{"compound": "Na4SrSI4", "space_group": "I4/mmm", "method": "r2SCAN", "net spin moment [μB per atom]": 0.00}
{"compound": "BaO₃S₂", "space_group": "P1̄", "method": "r²SCAN+rVV10", "net spin moment [μB per atom]": 0.00}
{"compound": "Ni3MnFe2O8", "space_group": "Cm", "method": "r2SCAN", "net spin moment [μB per atom]": 0.36}
{"compound": "TiMo2H6", "space_group": "Immm", "method": "r2SCAN", "net spin moment [μB per atom]": 0.00}
{"compound": "La₂MgS₆Si", "space_group": "P2₁/c", "method": "PBE", "net spin moment [μB per atom]": 0.00}
{"compound": "LiFeSe2", "space_group": "I-42d", "method": "r²SCAN+rVV10", "net spin moment [μB per atom]": 0.00}
{"compound": "half-Heusler RuSbZr", "method": "r2SCAN", "net spin moment [μB per atom]": 0.00}
{"compound": "Co-Ni-Al compound Co₂Ni₃Al₆", "space_group": "P4/mmm", "method": "r2SCAN", "net spin moment [μB per atom]": 0.21}
{"compound": "GaCl₃ (gallium chloride)", "space_group": "C2/m", "method": "rev-vdW-DF2", "net spin moment [μB per atom]": 0.00}
{"compound": "K₃LiO₁₂Sb₄", "space_group": "R3", "method": "r2SCAN", "net spin moment [μB per atom]": 0.00}
{"compound": "Cs₂MnP₂ (cesium manganese phosphide)", "space_group": "Ibam", "method": "r2SCAN", "net spin moment [μB per atom]": 0.60}
{"compound": "BaO₄Ra₃Si₂", "space_group": "Pmn2₁", "method": "r2SCAN", "net spin moment [μB per atom]": 0.00}
{"compound": "Hf₂NiPSi", "space_group": "P6₃/mmc", "method": "r2SCAN", "net spin moment [μB per atom]": 0.00}
{"compound": "silicane (SiH)", "space_group": "P-3m1", "method": "r2SCAN", "net spin moment [μB per atom]": 0.00}
{"compound": "Br₂Cu₂O₈Pb₇", "space_group": "Cm", "method": "r²SCAN+rVV10", "net spin moment [μB per atom]": 0.00}
{"compound": "KAgF₄ (potassium silver fluoride)", "space_group": "P4/mmm", "method": "PBE", "net spin moment [μB per atom]": 0.00}
{"compound": "MnCrF₆ (manganese chromium fluoride)", "space_group": "P1̄", "method": "r²SCAN+U", "net spin moment [μB per atom]": 0.00}
{"compound": "PtSnSe", "space_group": "Pca21", "method": "r2SCAN", "net spin moment [μB per atom]": 0.00}
{"compound": "Cd3Ga12V2O24", "space_group": "P1", "method": "r²SCAN+U", "remark": "the magnetic order is undecided", "net spin moment [μB per atom]": 0.00}
{"compound": "Hg3SeS2", "space_group": "C2", "method": "r²SCAN+rVV10", "net spin moment [μB per atom]": 0.00}
{"compound": "LiAgAl₂Te₄ (lithium silver aluminum telluride)", "space_group": "I4̄2m", "method": "r²SCAN+rVV10", "net spin moment [μB per atom]": 0.00}
{"compound": "AsF₄Fe₂La", "space_group": "C2", "method": "r²SCAN+U", "net spin moment [μB per atom]": 0.00}
{"compound": "CaYAlO4", "space_group": "C2/m", "method": "r2SCAN", "net spin moment [μB per atom]": 0.00}
{"compound": "La₇Pt₄As₆ (lanthanum platinum arsenide)", "space_group": "R3̄m", "method": "r2SCAN", "remark": "the magnetic order is undecided", "net spin moment [μB per atom]": 0.01}